Computed values

Compound; Space group; Case; Functional; Result
CrPt6Tl; P4/mmm; -; PBEsol+DMFT; "largest lasting moment of a d shell in the paramagnet 3.170 μB; largest instantaneous moment of a d shell 3.497 μB"
VMoCr2N4; P-6m2; 9% unlike-species pairs, P-6m2 ordering; PBEsol+DMFT; "largest lasting moment of a d shell in the paramagnet 0.578 μB; largest instantaneous moment of a d shell 1.984 μB; mass enhancement of the quasiparticles 1.453"
BiNiO3; R-3c; -; PBEsol+DMFT; "largest lasting moment of a d shell in the paramagnet 0.620 μB; largest instantaneous moment of a d shell 1.372 μB; mass enhancement of the quasiparticles 2.598"
Cu4Ni3Co; Cmm2; -; PBEsol+DMFT; "largest lasting moment of a d shell in the paramagnet 1.366 μB; largest instantaneous moment of a d shell 1.740 μB; mass enhancement of the quasiparticles 3.607"
NiMnLi4Ge2S8; Amm2; -; PBEsol+DMFT; "largest lasting moment of a d shell in the paramagnet 4.505 μB; largest instantaneous moment of a d shell 4.550 μB"
AlW2V3; P4/mmm; -; PBEsol+DMFT; "largest lasting moment of a d shell in the paramagnet 0.251 μB; largest instantaneous moment of a d shell 1.871 μB; mass enhancement of the quasiparticles 1.222"
Ni5FeAs; P4/mmm; 7.5 GPa; PBEsol+DMFT; "largest lasting moment of a d shell in the paramagnet 2.648 μB; largest instantaneous moment of a d shell 2.829 μB"
FeLu3O6; Cmc2_1; keeping the La3FeO6 lattice; PBEsol+DMFT; "largest lasting moment of a d shell in the paramagnet 4.690 μB; largest instantaneous moment of a d shell 4.719 μB"
Ni2Ru3; R-3m; -; PBEsol+DMFT; "largest lasting moment of a d shell in the paramagnet 0.257 μB; largest instantaneous moment of a d shell 1.593 μB; mass enhancement of the quasiparticles 1.645"
CoNiV2Sb4; P-3m1; -; PBEsol+DMFT; "largest lasting moment of a d shell in the paramagnet 0.684 μB; largest instantaneous moment of a d shell 2.117 μB; mass enhancement of the quasiparticles 1.532"
RuCa2SbO6; C2/m; keeping the Ca2RuBiO6 lattice; PBEsol+DMFT; "largest lasting moment of a d shell in the paramagnet 0.961 μB; largest instantaneous moment of a d shell 1.395 μB"
double perovskite MoFeBa2O6; Fm-3m; -2.4% (110) biaxial strain; PBEsol+DMFT; "largest lasting moment of a d shell in the paramagnet 4.718 μB; largest instantaneous moment of a d shell 4.746 μB"
MnV3Zn2O8; R-3m; +1.5% (0001) biaxial strain; PBEsol+DMFT; "largest lasting moment of a d shell in the paramagnet 4.616 μB; largest instantaneous moment of a d shell 4.660 μB"
SnCoMn2; F-43m; 20 GPa; PBEsol+DMFT; "largest lasting moment of a d shell in the paramagnet 3.153 μB; largest instantaneous moment of a d shell 3.390 μB"
Cu4Pt5Mo; P4/mmm; -; PBEsol+DMFT; "largest lasting moment of a d shell in the paramagnet 0.139 μB; largest instantaneous moment of a d shell 1.775 μB; mass enhancement of the quasiparticles 1.025"
HfTiVSe6; P3m1; -; PBEsol+DMFT; "largest lasting moment of a d shell in the paramagnet 1.124 μB; largest instantaneous moment of a d shell 2.087 μB; mass enhancement of the quasiparticles 1.939"
NiCoLuAs2; P4/nmm; keeping the LaCoNiAs2 lattice; PBEsol+DMFT; "largest lasting moment of a d shell in the paramagnet 0.173 μB; largest instantaneous moment of a d shell 1.385 μB; mass enhancement of the quasiparticles 1.333"
VSCl; C2/m; uniaxially strained by -2.4% along [010]; PBEsol+DMFT; "largest lasting moment of a d shell in the paramagnet 0.643 μB; largest instantaneous moment of a d shell 1.881 μB; mass enhancement of the quasiparticles 1.805"
W3Ir2Ni; P4/mmm; -; PBEsol+DMFT; "largest lasting moment of a d shell in the paramagnet 0.106 μB; largest instantaneous moment of a d shell 1.053 μB; mass enhancement of the quasiparticles 1.101"
Re2VS4Se2; P3m1; -; PBEsol+DMFT; "largest lasting moment of a d shell in the paramagnet 0.602 μB; largest instantaneous moment of a d shell 1.900 μB; mass enhancement of the quasiparticles 1.161"
NiPt5As; P4/mmm; -; PBEsol+DMFT; "largest lasting moment of a d shell in the paramagnet 0.627 μB; largest instantaneous moment of a d shell 1.075 μB; mass enhancement of the quasiparticles 1.514"
FeCoRuGe; P3m1; P3m1 order with 33% unlike pairs; PBEsol+DMFT; "largest lasting moment of a d shell in the paramagnet 2.723 μB; largest instantaneous moment of a d shell 2.902 μB"
Co2CaAsP; I4mm; -; PBEsol+DMFT; "largest lasting moment of a d shell in the paramagnet 0.345 μB; largest instantaneous moment of a d shell 1.390 μB; mass enhancement of the quasiparticles 1.606"
MnMgSi; P4/nmm; uniaxially strained by -1.2% along [001]; PBEsol+DMFT; "largest lasting moment of a d shell in the paramagnet 1.719 μB; largest instantaneous moment of a d shell 2.465 μB"